B2Mo2W (P4/mbm) | PET-MAD-S 1.6 (machine-learned potential) (remark: without LO-TO splitting) | highest Γ-point phonon frequency: 545 cm⁻¹
CuAl2-type AgIn2, ε_biax = -3% in the (110) plane | HISS (remark: without LO-TO splitting) | highest Γ-point phonon frequency: 210 cm⁻¹
Ag2Se3Si (Cmc21) | PBEsol (remark: without LO-TO splitting) | highest Γ-point phonon frequency: 438 cm⁻¹
LiPd2Y6Zn3 (I4mm), lattice fixed to that of Y6Pd2LiAg3 | MACE-MPA-0 (machine-learned potential) (remark: without LO-TO splitting) | highest Γ-point phonon frequency: 274 cm⁻¹
chalcopyrite magnesium silicon arsenide | PBEsol (remark: without LO-TO splitting) | highest Γ-point phonon frequency: 389 cm⁻¹
Heusler Co2SnTi (Fm-3m) | BLYP (remark: without LO-TO splitting) | highest Γ-point phonon frequency: 194 cm⁻¹
ordered Mg2Sn0.5Si0.5O4 (P3m1) | r²SCAN (remark: without LO-TO splitting) | highest Γ-point phonon frequency: 909 cm⁻¹
CdMg2O3 (P-3m1), under 2 GPa pressure | PBEsol (remark: without LO-TO splitting) | highest Γ-point phonon frequency: 584 cm⁻¹